Crystal  Case  Method  Remark  Result
non-crystalline In-Ga oxide of metal composition In:Ga = 1:5  O atom (neighbours Ga at 1.88 Å (which has 5 O), Ga at 1.91 Å (5 O), Ga at 1.95 Å (5 O)), defect-free, quenched sample 2, 1 eV broadening, energy scale calibrated to ZnO's measured peak  LAK with a full core hole on r2SCAN geometries  such values missed their lab check; a learned potential made the glass  oxygen K-edge XAS onset (0.25 Mb cross-section threshold) 532.49 eV; intensity-weighted mean energy of the O K-edge absorption (528–548 eV) 539.04 eV; oxygen K-edge absorption peak energy (1st of 4 peaks) 534.1 eV; O K-edge XAS peak position (peak 2 of 4) 536.9 eV; O K-edge XAS peak energy E_peak (3rd of 4) 540.8 eV; location of the 4th of 4 maxima in the O K-edge absorption cross-section 544.8 eV
a-InGaZnO₄ (low density, 5.53 g/cc)  O atom (neighbours Ga at 1.81 Å (which has 4 O), In at 2.09 Å (5 O), In at 2.15 Å (5 O), Zn at 2.37 Å (5 O)), defect-free, quenched sample 8, 1 eV broadening, energy scale calibrated to ZnO's measured peak  r2SCAN with half a core hole  such values missed their lab check; a learned potential made the glass  oxygen K-edge XAS onset (0.25 Mb cross-section threshold) 532.24 eV; intensity-weighted mean energy of the O K-edge absorption (528–548 eV) 539.09 eV; oxygen K-edge absorption peak energy (1st of 3 peaks) 533.6 eV; O K-edge XAS peak position (peak 2 of 3) 536.3 eV; O K-edge XAS peak energy E_peak (3rd of 3) 538.4 eV
amorphous In-Zn oxide (In:Zn = 2:1)  O atom (neighbours Zn at 1.93 Å (which has 4 O), Zn at 2.03 Å (4 O), Zn at 2.05 Å (4 O), In at 2.22 Å (6 O)), defect-free, quenched sample 1, 1 eV broadening, energy scale calibrated to ZnO's measured peak  r2SCAN with a full core hole  such values missed their lab check; a learned potential made the glass  oxygen K-edge XAS onset (0.25 Mb cross-section threshold) 532.03 eV; intensity-weighted mean energy of the O K-edge absorption (528–548 eV) 538.43 eV; oxygen K-edge absorption peak energy (1st of 3 peaks) 534.1 eV; O K-edge XAS peak position (peak 2 of 3) 540.8 eV; O K-edge XAS peak energy E_peak (3rd of 3) 546.1 eV
amorphous mixed oxide of indium, gallium and zinc in the atomic proportions 1:3:2  O atom (neighbours Ga at 1.86 Å (which has 5 O), Ga at 1.86 Å (5 O), Ga at 2.05 Å (6 O)), defect-free, quenched sample 5, 1 eV broadening, energy scale calibrated to ZnO's measured peak  LAK with a full core hole on r2SCAN geometries  such values missed their lab check; a learned potential made the glass  oxygen K-edge XAS onset (0.25 Mb cross-section threshold) 531.82 eV; intensity-weighted mean energy of the O K-edge absorption (528–548 eV) 538.96 eV; oxygen K-edge absorption peak energy (1st of 2 peaks) 533.9 eV; O K-edge XAS peak position (peak 2 of 2) 540.0 eV